Calculated properties

Compound  Space group  Theory  Calculated widest gap near the Fermi level [eV]  Calculated gap between filled and empty levels [eV]  measured
tetragonal WO3  P4/ncc  DSH  3.013  3.013  WO3 (P21/c): band gap 2.8 eV (approximate)